According to PBEsol, 2H-aluminum nitride ([0001] axis strained uniaxially by +1%) has a lowest zone-center optical phonon frequency (negative if imaginary) of 233.0 cm-1 and a mean electronic dielectric constant ε∞ of 4.579. Experiment gives unstrained AlN (P63mc) an electronic permittivity of 4.6. At the GFN1-xTB (tight binding) level, ordered In0.5Ga0.5P0.5As0.5 (R3m) shows a lowest zone-center optical phonon frequency (negative if imaginary) of 36.01 cm-1. According to Stillinger-Weber (force field), CdZnS2 (P3m1) (-1% biaxial strain in the (11-20) plane) has a lowest zone-center optical phonon frequency (negative if imaginary) of 103.7 cm-1. According to SevenNet-l3i5 (machine-learned potential), O6 Pb2 Sn1 Zr1 (I4mm) has a lowest zone-center optical phonon frequency (negative if imaginary) of -86.60 cm-1. At the PET-OMAD-S+D3(BJ) (machine-learned potential) level, Pt1 S4 Zr1 (C2/m) ([001] axis strained uniaxially by -0.8%) shows a lowest zone-center optical phonon frequency (negative if imaginary) of -98.36 cm-1. At the PBE level, ordered Sc0.6In0.4N (R-3m) (-0.75% equibiaxial strain in (0001)) shows a lowest zone-center optical phonon frequency (negative if imaginary) of 80.72 cm-1. At the PBEsol level, wurtzite beryllium oxide shows a lowest zone-center optical phonon frequency (negative if imaginary) of 323.7 cm-1, a mean electronic dielectric constant ε∞ of 3.124, a directionally averaged long-wavelength refractive index of 1.767 and a double refraction (ne − no) of 0.020. Measurements on it find an electronic permittivity of 2.95 (wurtzite), a refractive index of 1.719 (bromellite (wurtzite type), at 589 nm) and a size of the birefringence of 0.015 (bromellite, at 589 nm). According to Stillinger-Weber (force field), HgZnTe2 (R3m) (+2.4% biaxial strain in the (0001) plane) has a lowest zone-center optical phonon frequency (negative if imaginary) of 43.85 cm-1. According to PBE, theta-aluminum oxide (uniaxial strain ∥ [010]: +1%, transverse dimensions constant) has a lowest zone-center optical phonon frequency (negative if imaginary) of 191.1 cm-1. At the PBE level, Ba1 Ca2 O9 Ti3 (Cmmm) shows a lowest zone-center optical phonon frequency (negative if imaginary) of -178.0 cm-1. According to MACE-MPA-0 (machine-learned potential), MgGeO3 (magnesium metagermanate) (R32) has a lowest zone-center optical phonon frequency (negative if imaginary) of 198.5 cm-1. At the PET-OMAD-S (machine-learned potential) level, ordered Si0.5Ge0.5 (P3m1) shows a lowest zone-center optical phonon frequency (negative if imaginary) of 59.05 cm-1.